AsCa2NaS4Y2 (space group C2/m, no. 12), carriers: holes by HSE06 with spin-orbit coupling where it matters, at 300 K → valence-band DOS effective mass md* from HSE06 0.85 m_0